First-principles data

PBE gives K₃P (10-11) (#194) (film thickness 8.9 Å) an electron affinity χ of 2.13 eV. r2SCAN+D3(BJ) predicts that a sheet of BiSbSe2Te (R3m) (2 layers) has an electron affinity χ of 4.70 eV. r2SCAN gives ScY₂AlO₆ (11-20) (#187) (film thickness 5.3 Å) an electron affinity χ of 1.58 eV. LDA gives a two-dimensional crystal of Bi₃SbSe₃Te₃ (#6) (1L) an electron affinity χ of 4.96 eV. PBE gives Rb₄PdPtC₄ (010) (#12) (film thickness 10.7 Å) an electron affinity χ of 1.41 eV. PBEsol predicts that a two-dimensional crystal of InGaSeTe (#160) (3-layer) (remark: doubtful) has an electron affinity χ of 4.91 eV. PBE gives corundum-type Lu₂S₃ (0001) (film thickness 6.0 Å) an electron affinity χ of 2.87 eV. PBEsol gives InAlO₃ (100) (#12) (film thickness 12.6 Å) an electron affinity χ of 4.20 eV. HSE06@PBE predicts that Ag₂Se (100) (#63) (film thickness 4.6 Å) has an electron affinity χ of 3.49 eV. PBEsol predicts that ZB GaAs (110) (film thickness 4.0 Å) has an electron affinity χ of 3.73 eV. As measured, it has an electron affinity of 4.07 eV (single crystal, (110) face, photoelectric threshold minus gap). LDA predicts that w-BN (11-20) (film thickness 6.4 Å) has an electron affinity χ of 3.30 eV. When BN (cubic, F-43m) is measured, the electron affinity is -0.3 eV. PBE gives 4H-SiC (10-10) (#186) (H-terminated 5.4 Å slab) an electron affinity χ of 1.94 eV. PBEsol+D3 predicts that Ga₂AlPAs₂ (010) (#44) (film thickness 11.9 Å) has an electron affinity χ of 4.29 eV. r2SCAN gives SrCdSnH₂ (11-20) (#156) (film thickness 14.2 Å) an electron affinity χ of 3.67 eV. PBE gives a two-dimensional crystal of CaH₂O₂ an electron affinity χ of 1.22 eV. revPBE+D3(BJ) predicts that a two-dimensional crystal of ordered In₀.₇₅Ga₀.₂₅Se (#6) (2-layer) (remark: doubtful) has an electron affinity χ of 4.54 eV.